DFT results

| formula | space group | case | method | remark | surface energy [J/m2] |
|---|---|---|---|---|---|
| Ti4CoZn3 (110) | P4/mmm, #123 | slab thickness = 10.7 Å | HSEsol | doubtful: it includes the strain energy of another functional's geometry | 1.34 |
| CaPb4S5 (010) | Immm, #71 | slab thickness = 8.8 Å | HSE06 | doubtful: it includes the strain energy of another functional's geometry | 0.28 |
| BaCa2Sn (001) | Cmcm, #63 | slab thickness = 9.0 Å | PET-OMat-S (machine-learned potential) | - | 0.41 |
| SrSnS2 (100) | Pmn2_1, #31 | slab thickness = 10.4 Å | PBEsol | - | 0.66 |